DFT results

LAK on r2SCAN geometries gives an O atom (bonded to 1 In and 3 Zn; 2.56 Å from the defect) at an O vacancy holding one H (charge +1; as H on metal; the missing O was bonded to 1 In and 3 Zn; nearest metals In at 1.9 Å, Zn at 2.0 Å, Zn at 2.0 Å, Zn at 2.3 Å and Zn at 3.4 Å) in amorphous In-Zn oxide (In:Zn = 1:3) (remark: such values missed their lab check; a learned potential made the glass; includes a lasting rearrangement of the glass) a ¹⁷O NMR quadrupolar coupling parameter C_Q of -2.08 MHz.